Within transition-state theory on RPBE with r2SCAN+rVV10's prefactor, a lone Co adatom on the Sb-alloyed Ta(110) surface, with Sb in 25% of top-layer sites (remark: not checked against measurements; the adatom is metastable, as it's lower once it enters or rearranges the surface; the adatom is partly embedded, or the surface buckles under it; functionals disagree on its spin; the added element's arrangement is assumed; the prefactor is assumed, and may be tenfold off) is found to have a rate constant kex(25 °C) per path for exchange with a surface atom of 1.7e+09 s⁻¹, a rate constant kex(100 °C) per path for exchange with a surface atom of 8.5e+09 s⁻¹, a rate constant kex(250 °C) per path for exchange with a surface atom of 5.2e+10 s⁻¹ and a rate constant kex(400 °C) per path for exchange with a surface atom of 1.4e+11 s⁻¹. Within transition-state theory on r2SCAN+rVV10, an adsorbed W monomer on compressively strained Cu(100) (3%, biaxial) (remark: not checked against measurements; the adatom is metastable, as it's lower once it enters or rearranges the surface; functionals disagree on its spin; the prefactor is assumed, and may be tenfold off) is found to have a rate constant kex(25 °C) per path for exchange with a surface atom of 0.61 s⁻¹, a rate constant kex(100 °C) per path for exchange with a surface atom of 210 s⁻¹, a rate constant kex(250 °C) per path for exchange with a surface atom of 160000 s⁻¹ and a rate constant kex(400 °C) per path for exchange with a surface atom of 6.3e+06 s⁻¹.